Computed values

RPBE//rev-vdW-DF2 gives the dissociation of adsorbed HCHO into adsorbed HCO and H on the Ru(0001) surface precovered with 1.9 MeCp ligands per nm² (A = 1.59 nm²) an E_a from the adsorbed reactant of 0.04 eV.